{"compound": "Ag₂TeCl₆", "space_group": "R3̄", "system": "R3̄ ordering, 67% unlike pairs", "method": "rev-vdW-DF2", "computed band gap [eV]": 2.30}
{"compound": "Ga₅P₂As₂Sb", "space_group": "C2", "method": "DFT-LDA", "computed band gap [eV]": 0.65}
{"compound": "C4H7I2NS2", "space_group": "Cc", "method": "HSE06 hybrid DFT", "computed band gap [eV]": 3.24}
{"compound": "Sn₄S₅Se₂Te", "space_group": "P3m1", "system": "under uniaxial strain of -0.75% in the [112̄0] direction", "method": "SOGGA", "computed band gap [eV]": 0.00}